DFT results

At the DFT (r2SCAN) level, an Ru atom dissolved interstitially in amorphous Si₃N₄ (in charge state +1, mean value across supercells) (remark: not checked against measurements; a learned potential made the glass; the guest binds to a flaw of the glass in some cells; a lower path may be missing) shows a barrier to migrate 10 Å from its lowest site of 3.78 eV.
At the hybrid DFT (HSE06) level, technetium on the gallium site in GaP (μ_tot(q = 0) = 0 μB, μ_tot(q = -1) = 1 μB) shows a mass-weighted displacement ΔQ between the charge states (0/-1) of 2.02 amu^½ Å and a largest displacement of an atom between the charge states (0/-1) of 0.14 Å.